First-principles data

Q: What does GGA-PBE give for a neutral H interstitial in BC2As (Pmm2) (under +1% of biaxial strain in the (100) plane, 32-atom cell, from the pure elements) (remark: doubtful: it includes the strain energy of another functional's geometry)?
A: The formation energy is 0.17 eV.

Q: What does SevenNet-l3i5 (machine-learned potential) give for a neutral N vacancy (next to 3 Si) in ZrSi5N8 (I-4) (28-atom cell, from the pure elements)?
A: The formation energy is 4.79 eV.

Task: estimate the r²SCAN result for a neutral Cu-on-Al antisite (next to 9 Al and 3 Cu) in CuAl3 (C2/m) (48-atom cell, Cu-rich).
Answer: formation energy -0.28 eV

Q: What does PET-MAD-S 1.6 (machine-learned potential) give for the neutral point defect Va(Ti) in rhombohedral ordered Hf₀.₈Ti₀.₂C (R3̄m, no. 166) (40-atom cell, from the pure elements)?
A: The formation energy is 9.46 eV.